With RPBE ΔSCF on r²SCAN+rVV10 geometries, we obtain for a surface W atom (bonded to 10 W, and to N of the adsorbate; 0.1 Å above the adsorbate-free surface's top heavy atom; one of 3 alike) beside the adsorbed product of the step Hf(NMe2)4 → Hf(NMe2)3* + NMe2* on bare W(110) (coverage 0.88 per nm²) (remark: its lab check passed, but had no case like this; the product may have lower forms) a core-level W 4f7/2 binding energy (from the Fermi level, calibrated to one measured line) of 31.21 eV and a core-level W 4f7/2 binding-energy shift (relative to the substrate's own line) of -0.18 eV.
With ωB97M-V/SMD//B3LYP-D4, we obtain for the aqueous cleavage of the Ga-O bond of Ga(OH)2(H2O)-OSn(OH)3 (a cluster model of an oxide of In, Ga, Zn or Sn, such as IGZO or ITO) by HF with H3O⁺ (explicit solvation by 3 extra waters, 1 molar etchant in preassociated form, bond from metal to entering group formed first) (remark: this method missed its lab check; the change with temperature is unreliable; the metal has fewer neighbors than in many solids, so may react far more easily than its film; the metal may hold too few waters; ωB97M-V's barriers on metals are below measured ones; forms with a further bridge, which can be much lower, were left out) a Gibbs energy barrier at 80 °C (largest rise from the reactants or any minimum reached first) of 27.2 kJ/mol and a log10 of the Eyring rate per bond in s⁻¹ (80 °C, 1 mol/L of preassociated etchant) of 8.8.
Calculations on the etch step (*Si)2Si(OH)2 + H2O(g) → (*Si)Si(OH)3 + *SiH (H2O breaking the Si-Si back bond; once the site has reacted with 1 H2O) on hydrogen-terminated silicon (111) with one Si-H bond per top-layer atom (1.15 nm² slab model) with RPBE//r²SCAN+rVV10 (remark: not checked against measurements) yield an adsorption energy before reaction (negative if bound) of -0.24 eV, a reaction energy (from the separated reactants to the product) of -0.20 eV and a reaction energy (from the separated reactants to the product, at the best site found) of -0.27 eV.
With r²SCAN+rVV10, we obtain for tetragonal (P42/nmc) HfO2 with Al on 12.5% of the cation sites, Ge on 6.25% of the cation sites and compensating vacancies on 3.12% of the O sites (stress-free, one quasi-random Hf26Al4Ge2O62 cell) (remark: the tetragonal cell is distorted, and is tetragonal only on average) a mean Bader charge of Al of 2.59 e, a mean Bader charge of Hf of 2.73 e, a mean Bader charge of Ge of 2.53 e and a mean Bader charge of O of -1.39 e.
Calculations on Cu(100) slab, initially bare, with Br surface coverage of 15.8 atoms per square nanometre (A = 1.01 nm² per surface cell) with r²SCAN+rVV10 (remark: a rebuilt layer, which a real surface needn't reach) yield a mean Bader charge before the modification (lifted surface Cu bonded to 4 Br of the added atoms) of -0.02 e and a mean Bader charge after the modification (lifted surface Cu bonded to 4 Br of the added atoms) of 0.59 e.
Calculations on Ta_Al in cubic AlP (neutral defect with 2 unpaired electrons, concentration 1 × 10²⁰ cm⁻³) with r²SCAN + T-matrix and Boltzmann transport (remark: this method missed its lab check; leaves out scattering by the defect's spin or reorientation) yield a mean phonon-defect scattering rate (1 THz) of 1.7 ns⁻¹, a mean phonon-defect scattering rate (1.5 THz) of 18 ns⁻¹, a mean phonon-defect scattering rate (2 THz) of 300 ns⁻¹, a mean phonon-defect scattering rate (3 THz) of 110 ns⁻¹, a mean phonon-defect scattering rate (4 THz) of 91 ns⁻¹ and a mean phonon-defect scattering rate (6 THz) of 79 ns⁻¹.
Calculations on the gas-phase ion-pair formation e⁻ + Zn(OiPr)2 → Zn(OiPr)⁻ + OiPr⁺ (rearranged) + e⁻ with PBE0-D3(BJ)//ωB97X-D3(BJ) (remark: not checked against measurements) yield a thermochemical threshold energy at 0 K of 7.49 eV.
Calculations on V_Ni in Ni2Al3 [P-3m1] with RPBE + transition-state theory with r²SCAN vibrations (remark: the same calculation in r2SCAN missed its lab check on diffusion in compounds) yield a log10 of the defect's own diffusion coefficient in cm²/s at 300 °C (along c) of -21.8.
Calculations on an ordered monolayer of the silanetriol C11H26O4Si (O-H* + R-Si(OH)3 → O-Si(OH)2R* + H2O, R = 11-hydroxyundecyl) on hydroxylated α-Al2O3(0001), with 15.3 bridging OH per nm² with rev-vdW-DF2 (remark: this kind of calculation missed its lab check; the silanes aren't cross-linked) yield a packing density with the lowest energy per molecule (out of 3.41 and 5.11) of 3.41 molecules/nm².
With LAK on r²SCAN geometries, we obtain for an O atom (bonded to 1 In and 2 Zn; to 1 In and 3 Zn without the defect; 2.29 Å from the defect) at interstitial H (charge -1; as a hydroxyl; nearest metals Zn at 2.4 Å, Zn at 2.5 Å, In at 2.5 Å, Zn at 2.5 Å and In at 2.9 Å) in amorphous In-Ga-Zn oxide (In:Ga:Zn = 5:1:6) (remark: such values missed their lab check; a learned potential made the glass; metals trap two of the electrons, and in HSE06 such forms are almost never as stable as charge +1; includes a lasting rearrangement of the glass) a quadrupole coupling C_Q of ¹⁷O of 3.29 MHz.
With r²SCAN+rVV10, we obtain for the reaction O-H* + HfCl4 → O-HfCl3* + HCl at a full inhibitor layer of acetic acid (bound by AcOH + OH* → C2H3O2* + H2O; 3.9 per nm²), less one molecule per cell, on OH-terminated amorphous Ta2O5 (4.7 OH nm⁻²) (slab cell with a surface area of 1.27 nm²) (remark: one patch of a glass that a learned potential made; the slab has a lower form) a Bader charge of the reacting O atom at the transition state of -1.30 e, a Bader charge of the reacting H atom at the transition state of 0.45 e, a Bader charge of the reacting Hf atom at the transition state of 2.55 e and a Bader charge of the reacting Cl atom at the transition state of -0.49 e.
Calculations on the reaction H2* + Cl* → HCl* + H* on Rh(111) precovered with 6.0 I per nm² (lateral cell area: 1.01 nm²) with harmonic transition-state theory on optB88-vdW//rev-vdW-DF2 (remark: the same calculation in rev-vdW-DF2 missed its lab check on clean surfaces' barriers; DFT didn't follow the whole path) yield a log10 of the forward rate constant in s⁻¹ (200 °C, per site at unit coverages) of 1.9, a log10 of the forward rate constant in s⁻¹ (300 °C, per site at unit coverages) of 3.7, a log10 of the forward rate constant in s⁻¹ (400 °C, per site at unit coverages) of 5.0 and a log10 of the backward rate constant in s⁻¹ (300 °C, per site at unit coverages) of 6.0.